Calculated properties

Within harmonic transition-state theory on RPBE//rev-vdW-DF2, the reaction Ru(CH3CH)Cp(CO)2* → RuCp(CO)2* + CH3CH* on Ru(10-11) (remark: the barrier may be far too high, as the path may not begin at the reactant's lowest pose) is found to have a base-10 logarithm of the forward reaction rate constant in s⁻¹ at 200 °C of 6.1, a base-10 logarithm of the forward reaction rate constant in s⁻¹ at 300 °C of 7.4, a base-10 logarithm of the forward reaction rate constant in s⁻¹ at 400 °C of 8.3 and a 300 °C reverse rate constant per site at unit coverages, log10(k/s⁻¹) of 0.0.

the dissociation of adsorbed AlCl into adsorbed Al and Cl on Mo(321) was studied in harmonic transition-state theory on rev-vdW-DF2 (remark: this method missed its lab check on barriers), where its base-10 logarithm of the forward reaction rate constant in s⁻¹ at 200 °C equals 11.7, its base-10 logarithm of the forward reaction rate constant in s⁻¹ at 300 °C equals 11.8, its base-10 logarithm of the forward reaction rate constant in s⁻¹ at 400 °C equals 11.9, its 300 °C reverse rate constant per site at unit coverages, log10(k/s⁻¹) equals 7.7 and its log10 γ at 300 °C, γ = reaction probability per gas-surface collision equals 0.0.

the reaction CHCHCHC* → CCHCHC* + H* on Ir(211) was studied in harmonic transition-state theory on optB88-vdW//rev-vdW-DF2 (remark: the same calculation in rev-vdW-DF2 missed its lab check on barriers; the barrier may be far too high, as the path may not begin at the reactant's lowest pose), where its base-10 logarithm of the forward reaction rate constant in s⁻¹ at 200 °C equals 6.9, its base-10 logarithm of the forward reaction rate constant in s⁻¹ at 300 °C equals 8.0, its base-10 logarithm of the forward reaction rate constant in s⁻¹ at 400 °C equals 8.8 and its 300 °C reverse rate constant per site at unit coverages, log10(k/s⁻¹) equals 7.0.

Within harmonic transition-state theory on rev-vdW-DF2, CCO* → CO* + C* on Rh(211) (remark: this method missed its lab check on barriers) is found to have a base-10 logarithm of the forward reaction rate constant in s⁻¹ at 200 °C of 8.7, a base-10 logarithm of the forward reaction rate constant in s⁻¹ at 300 °C of 9.5, a base-10 logarithm of the forward reaction rate constant in s⁻¹ at 400 °C of 10.1 and a 300 °C reverse rate constant per site at unit coverages, log10(k/s⁻¹) of 0.7.

the reaction CHNH2* → NH2* + CH* on Mo/Si-terminated tetragonal MoSi2(110) was studied in harmonic transition-state theory on r2SCAN+rVV10//rev-vdW-DF2 (remark: the same calculation in rev-vdW-DF2 missed its lab check on barriers), where its base-10 logarithm of the forward reaction rate constant in s⁻¹ at 200 °C equals 8.1, its base-10 logarithm of the forward reaction rate constant in s⁻¹ at 300 °C equals 9.1, its base-10 logarithm of the forward reaction rate constant in s⁻¹ at 400 °C equals 9.7 and its 300 °C reverse rate constant per site at unit coverages, log10(k/s⁻¹) equals -5.3.

SiOH* dissociation to OH* + Si* at the (110) surface of tungsten was studied in harmonic transition-state theory on r2SCAN+rVV10//rev-vdW-DF2 (remark: the same calculation in rev-vdW-DF2 missed its lab check on barriers), where its base-10 logarithm of the forward reaction rate constant in s⁻¹ at 200 °C equals 2.2, its base-10 logarithm of the forward reaction rate constant in s⁻¹ at 300 °C equals 3.9, its base-10 logarithm of the forward reaction rate constant in s⁻¹ at 400 °C equals 5.2 and its 300 °C reverse rate constant per site at unit coverages, log10(k/s⁻¹) equals 2.9.